BiYO$_3$/BaZr$_{0.5}$Sn$_{0.5}$O$_3$ interface (substrate: BiYO$_3$(001)) by a dielectric-dependent hybrid + SOC → hole barrier from the first layer into the second 1.225 eV, theoretical first layer's gap 3.640 eV, theoretical second layer's gap 6.182 eV
Zr$_3$Sr electrode on Al$_2$O$_3$ by DFT-r2SCAN (remark: a learned potential made the glass; this method failed a lab check: effective work function on HfO₂) → effective work function 3.292 eV
amorphous Ti0.9B0.1O1.19N0.51 on 4H-SiC by dielectric-dependent PBE0 (remark: a learned potential made the glass) → theoretical insulator gap 3.294 eV
cubic Rb$_2$PbCl$_6$(111) contacted by cubic CoSi(111) by r2SCAN+rVV10 with HSE06 band edges (remark: this method failed a lab check: a barrier's change between two metals on one substrate) → electron barrier 0.09 eV, hole barrier 2.18 eV
orthorhombic Si$_2$CN$_4$(100)/rock-salt LiI(110) by r2SCAN+rVV10 with HSE06 band edges → valence offset (film less substrate) -1.42 eV, conduction offset (film less substrate) -0.61 eV
GaAs(110) covered by Zr by DFT-r2SCAN → interface energy -1.57 J/m²
Pnma SrH2(011) on F-43m ZnTe(110) by r2SCAN+rVV10 with HSE06 band edges → valence offset (film less substrate) -1.24 eV, conduction offset (film less substrate) 0.93 eV
WSi2 on Si(111), with segregated C by DFT-r2SCAN → interface energy 1.72 J/m²